Calculated properties

- Nb₄N₃ [I4/mmm, no. 139], Zn diffusion by exchange with a vacancy, on the Nb sublattice, in a pair with one Nb vacancy: PBEsol on r²SCAN geometries (remark: not checked against measurements) solute–vacancy binding energy (positive = attractive) 0.15 eV
- amorphous In-Ga-Zn oxide (In:Ga:Zn = 2:1:1), O atom (neighbours Ga at 1.87 Å (which has 5 O), In at 2.08 Å (4 O), In at 2.21 Å (5 O); 1.61 Å from the defect) at an O vacancy (charge +2; the missing O was bonded to 2 In, 1 Ga and 1 Zn; nearest metals In at 2.1 Å, Ga at 2.4 Å, In at 2.7 Å, Zn at 2.7 Å and In at 3.5 Å), 1 eV broadening, energy scale calibrated to ZnO's measured peak: LAK with a full core hole on r²SCAN geometries (remark: not checked against measurements; a learned potential made the glass) X-ray absorption cross-section σ at O K-edge peak 1 of 3 1.09 Mb, O K-edge absorption cross section at the 2nd of 3 peaks 0.61 Mb, peak absorption cross section σ_peak at the oxygen K edge (3rd peak out of 3) 0.47 Mb
- amorphous GaZnO_x (Ga/Zn = 5/1), O atom (bonded to 2 Ga and 1 Zn; 3.98 Å from the defect) at an O vacancy (charge +2; the missing O was bonded to 2 Ga and 1 Zn; nearest metals Zn at 2.2 Å, Ga at 2.4 Å, Ga at 2.9 Å, Zn at 3.3 Å and Ga at 3.3 Å): HSE06 on r²SCAN geometries (remark: such values missed their lab check; a learned potential made the glass; includes a lasting rearrangement of the glass) ¹⁷O NMR quadrupolar coupling parameter C_Q 4.83 MHz
- CuAu-I ordered InGaAs₂ [P-4m2, no. 115], C atom occupying an As lattice site next to a Sn atom occupying an In lattice site (C_As–Sn_In), ordered phase of the alloy, minimum-energy defect configuration at each q: HSE (remark: not checked against measurements) relaxation volume ΔV_rel of the 0 charge state -30.1 Å^3, dE_f/dε for biaxial strain in the (001) plane, tension positive, q = 0 116 meV/%, minimum strain derivative of the defect formation energy over orientations, uniaxial tension along [100] of the tetragonal cell, charge state 0 48 meV/%, maximum strain derivative of the defect formation energy over orientations, uniaxial tension along [100] of the tetragonal cell, charge state 0 66 meV/%
- baddeleyite-type hafnium oxide, Si atom occupying a Hf lattice site next to a W atom occupying a Hf lattice site (Si_Hf–W_Hf), charge -2, spin 1, about C1 symmetry, nucleus: Si with 3 O at 1.67 to 1.70 Å, part of the defect, 3.66 Å from the atom with the most spin: r²SCAN on HSE06 geometries (remark: may be spin-contaminated) net spin within the atom's Voronoi cell -0.594 electrons
- ZnO (zinc oxide), In atom occupying a Zn lattice site next to a Na atom occupying a Zn lattice site (In_Zn–Na_Zn), charge state 0, Cs symmetry: r²SCAN average distance between the defect Na atom and 4 neighboring O atoms 2.173 Å, net spin magnetic moment 0 μ_B
- SiO₂(101) (α-cristobalite, 4.9 single silanols/nm²), reaction O-Ge(OMe)3* + H2O → O-Ge(OH)(OMe)2* + MeOH (co-reactant's ligand exchange; following O-H* + Ge(OMe)4 → O-Ge(OMe)3* + MeOH; the grafted Ge is bonded to one O of the surface), 1.63 nm² surface cell: r²SCAN+rVV10 Ge–O interatomic distance for the new bond in the product structure 1.76 Å, H–O interatomic distance for the new bond in the product structure 0.98 Å
- a-InGaZnO (In:Ga:Zn = 2:1:2), O atom (bonded to 2 Ga and 2 Zn; 3.08 Å from the defect) at an O vacancy (charge +2; the missing O was bonded to 2 In and 1 Zn; nearest metals In at 2.2 Å, In at 2.3 Å, Zn at 2.5 Å, Zn at 2.9 Å and Ga at 3.5 Å): r²SCAN (remark: such values missed their lab check; a learned potential made the glass) ¹⁷O NMR quadrupolar coupling parameter C_Q -3.20 MHz, quadrupolar asymmetry parameter η_Q 0.25
- dangling bond on an As atom back-bonded to one As, one Ga and one In, near the interface between Al₂O₃ and In₀.₅Ga₀.₅As(001) terminated by As, 1.4 Å into the In0.5Ga0.5As from interface 2, the lower As-terminated (001) face of In0.5Ga0.5As against Al2O3, total charge 0, reaction: among the atoms of As-Cl + H2O, a step that breaks As-Cl, Al-O, Al-O and O-H and forms As-O, O-H, O-Al, Al-Cl and Al-O: r²SCAN (remark: one path at one site in one model; a more direct path may be much lower; an end point may not be fully relaxed; more than one step, with one saddle converged; the path dips below its start; not checked against measurements) E_a,fwd 1.81 eV
- reaction MoCp2Cl2* + B* → MoCp2Cl* + BCl* on Mo(110) precovered with 24.0 B per nm², 1.75 nm² surface supercell: harmonic transition-state theory on r²SCAN+rVV10//rev-vdW-DF2 (remark: the same calculation in rev-vdW-DF2 missed its lab check on clean surfaces' barriers; the search may have missed a lower arrangement of the layer; the path may rise further; only an estimate, as no saddle converged; may be too fast, as any rise to the separated fragments isn't counted) log10 of the forward rate coefficient in s⁻¹ per surface site at 200 °C, for unit coverages of the reactants 0.6, log10 of the forward rate coefficient in s⁻¹ per surface site at 300 °C, for unit coverages of the reactants 2.7, log10 of the forward rate coefficient in s⁻¹ per surface site at 400 °C, for unit coverages of the reactants 4.3
- 4H-SiC [P63mc], Re on Si's site, in its lowest form at each charge: r²SCAN (remark: not checked against measurements) ε(0/−) − E_v 2.14 eV, pressure coefficient of the energy separation from the VBM up to the (0/-1) level 4 meV/GPa, pressure coefficient of E_C − ε(0/-1) -2 meV/GPa
- Ge adatom on Ir(100): r²SCAN+rVV10 adatom–Ir bond length (shortest) at the most stable site 2.51 Å, perpendicular height over the clean surface's highest atom, in the most favorable site 1.63 Å, Bader charge at the lowest-energy site 0.44 e, adatom spin moment magnitude (Hirshfeld) at the preferred adsorption site 0.00 μ_B